First-principles data

When SrZnO$_2$ (P$\bar{4}$m2) is calculated with r2SCAN, the modulus of elasticity in shear is 40 GPa and the elastic modulus is 106 GPa.

When the (210) surface plane of ScNiAl (Pnma) (NM calculation) is calculated with r2SCAN, the specific surface energy is 1.59 J/m2.

When Ti3Ga2Sn (Immm) is calculated with r2SCAN, the bulk modulus B$_0$ is 119 GPa.

When the (20$\bar{1}$) surface plane of CuSiO$_3$ (C2/m) is calculated with r²SCAN+U+rVV10, the ionization energy is 6.90 eV.